Simulation summary

At the HSE06, as a correction to r²SCAN level, a (001) slab of PrAsO4 (I4_1/a) (remark: 4f levels left out) shows an ionization energy (HSE06) of 8.35 eV and an electron affinity (EA) from the HSE06 hybrid functional of 2.05 eV.